DFT results

According to r²SCAN+rVV10, the etch step (*Si)3SiBr + Cl(g) → Si-Cl-Si, with the radical bridging the two atoms whose bond has parted (Cl• breaking the Si-Si back bond) on Si(111) with one Br on each top Si atom (periodic surface cell, 1.15 nm² in area) (remark: the saddle covers only a later part of the step; without the halogen atom's spin-orbit coupling) has a ZPVE correction to the saddle-point energy relative to isolated reactants of 0.00 eV.

At the r²SCAN+rVV10 level, the reaction W-O + H2O → W-OH + H-O of one molecule with one W-O bond in amorphous WO3 (at one 1.83 Å bond picked as typical, with the attacked W bonded to 6 O, and the leaving O to 2 W at an angle of 112° to the bond) (remark: a learned potential made the glass; its cells are open ones, with large voids; the attacked bond doesn't fully break) shows a ZPE of the transition state minus that of the free gas and the empty glass of -0.01 eV and a ZPE(products) − ZPE(free reactant molecule) − ZPE(empty glass) of 0.12 eV.

At the r²SCAN+rVV10 level, the reaction Si-O + HF → Si-F + H-O of one molecule with one Si-O bond in glassy Na2Si2O5 (at one 1.57 Å bond chosen for a low-energy saddle point, where the Si under attack has 4 O neighbours and the leaving O has 1 Si and 3 Na, its other bonds lying at 94°, 99° and 127° to this one) (remark: a learned potential made the glass; other bonds change too; rough, as the saddle's unstable mode wasn't resolved; the attacked bond doesn't fully break; a higher saddle may lie on the way) shows a ZPE of the transition state minus that of the free gas and the empty glass of 0.08 eV.

According to r²SCAN+rVV10, the reaction Se-Se + CH3OH → Se-OCH3 + H-Se of one molecule with one Se-Se bond in amorphous GeSe2 (at one 2.31 Å bond picked for a low product, with the attacked Se bonded to 1 Se and 1 Ge, and the leaving Se to 1 Se and 1 Ge at an angle of 108° to the bond) (remark: a learned potential made the glass; the highest of 2 saddles) has a ZPE of the transition state minus that of the free gas and the empty glass of -0.08 eV.